r²SCAN predicts that monoclinic La$_3$NOS$_2$ (C2/m, monoclinic) has an average high-frequency dielectric constant of 5.588 and a directionally averaged long-wavelength refractive index of 2.364.
r2SCAN+D3(BJ) predicts that monoclinic CsNaGe$_2$H$_6$ (Pm, monoclinic) has an average high-frequency dielectric constant of 3.106 and a directionally averaged long-wavelength refractive index of 1.762.
GGA-PBEsol gives ZnHfF6 (R-3) an average high-frequency dielectric constant of 2.206, a directionally averaged long-wavelength refractive index of 1.485 and a n$_e$ − n$_o$ of 0.001.
DFT-LDA gives Ca3PbS4 (P4/mmm) (remark: doubtful) an average high-frequency dielectric constant of 7.809 and a directionally averaged long-wavelength refractive index of 2.794.
GGA-PBEsol gives tetragonal Na$_2$BeGeS$_4$ (I$\bar{4}$, tetragonal) an average high-frequency dielectric constant of 4.977, a directionally averaged long-wavelength refractive index of 2.231 and a n$_e$ − n$_o$ of -0.012.
GGA-PBEsol gives monoclinic BeCd$_3$Se$_2$Te$_2$ (C2, monoclinic) (remark: doubtful) an average high-frequency dielectric constant of 8.155 and a directionally averaged long-wavelength refractive index of 2.856.
r2SCAN+D3(BJ) gives monoclinic Ca$_5$B$_3$O$_9$F (Cm, monoclinic) (-1.5% uniaxial strain along [010]) an average high-frequency dielectric constant of 2.793 and a directionally averaged long-wavelength refractive index of 1.671.
AM05 gives pyrite-type GeN$_2$ (at 10 GPa) an average high-frequency dielectric constant of 6.858, a directionally averaged long-wavelength refractive index of 2.619 and a n$_e$ − n$_o$ of 0.000.
GGA-PBEsol gives tetragonal Rb$_2$TiBr$_6$ (I4/m, tetragonal) (on the lattice of Rb2ZrBr6) an average high-frequency dielectric constant of 3.949 and a directionally averaged long-wavelength refractive index of 1.987.
r2SCAN+D3(BJ)-ATM gives tetragonal TaSbO$_5$ (P4/n, tetragonal) an average high-frequency dielectric constant of 4.364, a directionally averaged long-wavelength refractive index of 2.089 and a n$_e$ − n$_o$ of 0.022.
r2SCAN+D4 gives monoclinic Zn$_3$STe$_2$ (Cc, monoclinic) an average high-frequency dielectric constant of 7.180 and a directionally averaged long-wavelength refractive index of 2.679.
r²SCAN predicts that monoclinic BeMgCd$_2$Te$_3$Se (Cm, monoclinic) has an average high-frequency dielectric constant of 6.520 and a directionally averaged long-wavelength refractive index of 2.554.
GGA-PBEsol gives orthorhombic BGaAl$_3$As$_5$ (Imm2, orthorhombic) (remark: doubtful) an average high-frequency dielectric constant of 11.31 and a directionally averaged long-wavelength refractive index of 3.363.
r²SCAN predicts that trigonal CsKAg$_2$Te$_2$ (P$\bar{3}$m1, trigonal) (remark: doubtful) has an average high-frequency dielectric constant of 6.463 and a directionally averaged long-wavelength refractive index of 2.542.
GGA-PBEsol gives rhombohedral Sc$_2$InBN$_4$ (R3m, rhombohedral) (remark: doubtful) an average high-frequency dielectric constant of 11.45 and a directionally averaged long-wavelength refractive index of 3.384.
r2SCAN+D3(BJ)-ATM gives monoclinic Sr$_2$SnO$_2$Se$_2$ (C2/m, monoclinic) an average high-frequency dielectric constant of 5.263 and a directionally averaged long-wavelength refractive index of 2.294.
GGA-PBEsol predicts that rhombohedral MgCdZn$_2$Te$_4$ (R3m, rhombohedral) (remark: doubtful) has an average high-frequency dielectric constant of 8.149 and a directionally averaged long-wavelength refractive index of 2.855.
GGA-PBEsol gives orthorhombic BeZn$_4$Se$_3$Te$_2$ (Imm2, orthorhombic) (-1% uniaxial strain along [010]) (remark: doubtful) an average high-frequency dielectric constant of 7.863 and a directionally averaged long-wavelength refractive index of 2.804.
PBEsol+U predicts that cubic LiAg$_3$TiS$_4$ (P$\bar{4}$3m, cubic) has an average high-frequency dielectric constant of 6.064, a directionally averaged long-wavelength refractive index of 2.463 and a n$_e$ − n$_o$ of 0.000.
GGA-PBEsol gives triclinic Y$_4$SeS$_5$ (P$\bar{1}$, triclinic) an average high-frequency dielectric constant of 6.704 and a directionally averaged long-wavelength refractive index of 2.589.
r²SCAN predicts that tetragonal HfTiO$_4$ (I$\bar{4}$m2, tetragonal) has an average high-frequency dielectric constant of 4.941, a directionally averaged long-wavelength refractive index of 2.223 and a n$_e$ − n$_o$ of -0.122. Experiment gives HfTiO4 (orthorhombic, Pbcn) a refractive index of 2.08 (film, at 550 nm, as deposited, XPS Hf:Ti 0.48:0.52).
r²SCAN predicts that orthorhombic Ca$_2$MgSe$_3$ (Immm, orthorhombic) has an average high-frequency dielectric constant of 5.347 and a directionally averaged long-wavelength refractive index of 2.312.
GGA-PBEsol gives rhombohedral LiScPb$_2$O$_6$ (R3, rhombohedral) (+1.6% uniaxial strain along [11-20]) (remark: doubtful) an average high-frequency dielectric constant of 6.322 and a directionally averaged long-wavelength refractive index of 2.514.
AK13 gives KTl2TaO4 (Cm) (-1% biaxial strain in the (001) plane) an average high-frequency dielectric constant of 3.505 and a directionally averaged long-wavelength refractive index of 1.872.
GGA-PBEsol predicts that orthorhombic Cs$_2$K$_2$TiTe$_4$ (C222, orthorhombic) has an average high-frequency dielectric constant of 3.611 and a directionally averaged long-wavelength refractive index of 1.900.
GGA-PBEsol predicts that RaAsH (R3m) (remark: doubtful) has an average high-frequency dielectric constant of 7.792 and a directionally averaged long-wavelength refractive index of 2.791.
r²SCAN gives trigonal NaInS$_2$ (P$\bar{3}$m1, trigonal) an average high-frequency dielectric constant of 5.354, a directionally averaged long-wavelength refractive index of 2.314 and a n$_e$ − n$_o$ of -0.319.
AK13 predicts that tetragonal K$_2$NaLiSe$_2$ (P$\bar{4}$m2, tetragonal) has an average high-frequency dielectric constant of 3.033, a directionally averaged long-wavelength refractive index of 1.742 and a n$_e$ − n$_o$ of -0.021.
r²SCAN predicts that orthorhombic Ba$_2$SrCaS$_4$ (Cmmm, orthorhombic) has an average high-frequency dielectric constant of 4.422 and a directionally averaged long-wavelength refractive index of 2.103.
r²SCAN predicts that tetragonal Y$_2$VAsO$_8$ (I$\bar{4}$m2, tetragonal) has an average high-frequency dielectric constant of 3.646, a directionally averaged long-wavelength refractive index of 1.909 and a n$_e$ − n$_o$ of 0.160.
GGA-PBEsol predicts that Cd4MgS4Se (R3m) (+1.6% biaxial strain in the (11-20) plane) (remark: doubtful) has an average high-frequency dielectric constant of 6.206 and a directionally averaged long-wavelength refractive index of 2.491.
GGA-PBEsol gives stannite Ag$_2$ZnSiS$_4$ (remark: doubtful) an average high-frequency dielectric constant of 6.940 and a directionally averaged long-wavelength refractive index of 2.635.